Computed values

r²SCAN run on CaPt4Au [F-43m, No. 216] finished: Fermi-level DOS projected onto Ca 3d orbitals (per eV per Ca atom) = 0.56, Fermi-level DOS projected onto Pt 5d orbitals (per eV per Pt atom) = 0.89, Fermi-level DOS projected onto Au 5d orbitals (per eV per Au atom) = 0.078
r²SCAN run on CaMg14Co [Pm, No. 6] finished: Fermi-level DOS projected onto Ca 3d orbitals (per eV per Ca atom) = 0.76, Fermi-level DOS projected onto Co 3d orbitals (per eV per Co atom) = 0.43
r²SCAN run on LaYGaSn [Amm2, No. 38] finished: Fermi-level DOS projected onto La 5d orbitals (per eV per La atom) = 0.60, Fermi-level DOS projected onto La 4f orbitals (per eV per La atom) = 0.041, Fermi-level DOS projected onto Y 4d orbitals (per eV per Y atom) = 0.59, Fermi-level DOS projected onto Ga 4s orbitals (per eV per Ga atom) = 0.011, Fermi-level DOS projected onto Ga 4p orbitals (per eV per Ga atom) = 0.20, Fermi-level DOS projected onto Sn 5s orbitals (per eV per Sn atom) = 0.005
r²SCAN run on Y2Rh2In3 [C2/m, No. 12] finished: Fermi-level DOS projected onto Y 4d orbitals (per eV per Y atom) = 0.59, Fermi-level DOS projected onto Rh 4d orbitals (per eV per Rh atom) = 0.32, Fermi-level DOS projected onto In 5s orbitals (per eV per In atom) = 0.039, Fermi-level DOS projected onto In 5p orbitals (per eV per In atom) = 0.34
r²SCAN run on Sc4Ru3Cu [P4/mmm, No. 123] finished: Fermi-level DOS projected onto Sc 3d orbitals (per eV per Sc atom) = 0.41, Fermi-level DOS projected onto Ru 4d orbitals (per eV per Ru atom) = 0.30, Fermi-level DOS projected onto Cu 3d orbitals (per eV per Cu atom) = 0.10
r²SCAN run on ordered NbW0.5Mo0.5 [F-43m, No. 216] finished: Fermi-level DOS projected onto Nb 4d orbitals (per eV per Nb atom) = 0.55, Fermi-level DOS projected onto W 5d orbitals (per eV per W atom) = 0.38, Fermi-level DOS projected onto Mo 4d orbitals (per eV per Mo atom) = 0.42
r²SCAN run on VMnRuIr [F-43m, No. 216] finished: Fermi-level DOS projected onto V 3d orbitals (per eV per V atom) = 0.45, Fermi-level DOS projected onto Mn 3d orbitals (per eV per Mn atom) = 0.18, Fermi-level DOS projected onto Ru 4d orbitals (per eV per Ru atom) = 0.18, Fermi-level DOS projected onto Ir 5d orbitals (per eV per Ir atom) = 0.14
r²SCAN run on Hf3Zr3CuSb2 [P-62m, No. 189] finished: Fermi-level DOS projected onto Hf 5d orbitals (per eV per Hf atom) = 0.85, Fermi-level DOS projected onto Zr 4d orbitals (per eV per Zr atom) = 1.25, Fermi-level DOS projected onto Cu 3d orbitals (per eV per Cu atom) = 0.34, Fermi-level DOS projected onto Sb 5s orbitals (per eV per Sb atom) = 0.013, Fermi-level DOS projected onto Sb 5p orbitals (per eV per Sb atom) = 0.096
r²SCAN run on CaAgZnIn [F-43m, No. 216] finished: Fermi-level DOS projected onto Ca 3d orbitals (per eV per Ca atom) = 0.41, Fermi-level DOS projected onto Ag 4d orbitals (per eV per Ag atom) = 0.036, Fermi-level DOS projected onto Zn 3d orbitals (per eV per Zn atom) = 0.005, Fermi-level DOS projected onto In 5s orbitals (per eV per In atom) = 0.024, Fermi-level DOS projected onto In 5p orbitals (per eV per In atom) = 0.42
r²SCAN run on La2Pd4InSn3 [P-4m2, No. 115] finished: Fermi-level DOS projected onto Sn 5p orbitals (per eV per Sn atom) = 0.54
r²SCAN run on Ca2RhSn8 [P4/mmm, No. 123] finished: Fermi-level DOS projected onto Ca 3d orbitals (per eV per Ca atom) = 0.17, Fermi-level DOS projected onto Rh 4d orbitals (per eV per Rh atom) = 0.24, Fermi-level DOS projected onto Sn 5s orbitals (per eV per Sn atom) = 0.048, Fermi-level DOS projected onto Sn 5p orbitals (per eV per Sn atom) = 0.21
r²SCAN run on SrNiPdGa2 [I-4m2, No. 119] finished: Fermi-level DOS projected onto Sr 4d orbitals (per eV per Sr atom) = 0.43, Fermi-level DOS projected onto Ni 3d orbitals (per eV per Ni atom) = 0.80, Fermi-level DOS projected onto Pd 4d orbitals (per eV per Pd atom) = 0.28, Fermi-level DOS projected onto Ga 4s orbitals (per eV per Ga atom) = 0.056, Fermi-level DOS projected onto Ga 4p orbitals (per eV per Ga atom) = 0.58
r²SCAN+rVV10 run on Sr2PtBr [P21/m, No. 11] finished: Fermi-level DOS projected onto Sr 4d orbitals (per eV per Sr atom) = 0.43, Fermi-level DOS projected onto Pt 5d orbitals (per eV per Pt atom) = 0.091, Fermi-level DOS projected onto Br 4p orbitals (per eV per Br atom) = 0.043
r²SCAN run on Y3ScGa2 [Ibam, No. 72] finished: Fermi-level DOS projected onto Y 4d orbitals (per eV per Y atom) = 0.61, Fermi-level DOS projected onto Sc 3d orbitals (per eV per Sc atom) = 0.47, Fermi-level DOS projected onto Ga 4s orbitals (per eV per Ga atom) = 0.007, Fermi-level DOS projected onto Ga 4p orbitals (per eV per Ga atom) = 0.28
r²SCAN run on BaCu2Se3 [P21/m, No. 11] finished: Fermi-level DOS projected onto Ba 5d orbitals (per eV per Ba atom) = 0.039, Fermi-level DOS projected onto Cu 3d orbitals (per eV per Cu atom) = 0.20, Fermi-level DOS projected onto Se 4p orbitals (per eV per Se atom) = 0.32
r²SCAN run on YRuAl [Pbcm, No. 57] finished: Fermi-level DOS projected onto Y 4d orbitals (per eV per Y atom) = 0.59, Fermi-level DOS projected onto Ru 4d orbitals (per eV per Ru atom) = 0.65, Fermi-level DOS projected onto Al 3p orbitals (per eV per Al atom) = 0.49